Simulation summary

compound  space group  system  functional  remark  result
C  Fd-3m  vacancy of C, net spin 1 μB at charge +1 and 0 μB at charge 0  r²SCAN  the spin is unsure; may be a broken-symmetry spin state; this method missed its lab check  (0/+1) donor level above the valence band 0.38 eV; (0/+1) donor level below the conduction band 3.97 eV
Cu adatom on a freestanding 1T-phase PtSe2 monolayer  -  -  r2SCAN+rVV10+SOC  such values missed their lab check  (0/+1) donor level above the valence band 0.56 eV; (0/+1) donor level below the conduction band 0.84 eV; (+1/0) transition level referenced to vacuum -5.20 eV; (-1/0) acceptor level above the valence band 1.16 eV; (-1/0) acceptor level below the conduction band 0.23 eV; (0/-1) transition level referenced to vacuum -4.59 eV
α-trisilicon tetranitride  -  point defect O_N, 6c Wyckoff site, 3 Si neighbors, mean distance 1.73 Å  DD-RSH-CAM  this method missed its lab check  (-1/+1) transition level above the valence band 4.78 eV; (-1/+1) transition level below the conduction band 2.47 eV
3C-carborundum  -  point defect Ge_C  DD-RSH-CAM  a charge may not be stable  (+1/+2) double donor level above the valence band 0.19 eV; (+1/+2) double donor level below the conduction band 2.26 eV